Task: estimate the r2SCAN meta-GGA result for VCo6Si [P4/mmm, No. 123].
Answer: reflectivity for light of wavelength 450 nm 58 %, reflectivity for light of wavelength 550 nm 65 %, reflectivity for light of wavelength 633 nm 65 % and reflectivity for light of wavelength 650 nm 66 %

Task: estimate the r2SCAN meta-GGA result for ZnSc6S4 [Cmcm, No. 63].
Answer: reflectivity for light of wavelength 450 nm 38 %, reflectivity for light of wavelength 550 nm 47 %, reflectivity for light of wavelength 633 nm 58 % and reflectivity for light of wavelength 650 nm 58 %